Computed values

Calculations on an O atom (neighbours Ga at 1.82 Å (which has 4 O), Zn at 1.99 Å (5 O), In at 2.09 Å (5 O); 2.48 Å from the defect) at an O vacancy holding one H (charge +1; as H on metal; the missing O was bonded to 1 In and 2 Ga; nearest metals Ga at 1.7 Å, In at 2.2 Å, Ga at 2.5 Å, Zn at 3.0 Å and Ga at 3.5 Å) in low-density amorphous InGaZnO4 (5.53 g/cm³) with r²SCAN (remark: such values missed their lab check; a learned potential made the glass) yield a C_Q (e²qQ/h) of ¹⁷O of 5.46 MHz and an asymmetry η_Q of the quadrupole coupling tensor of 0.49.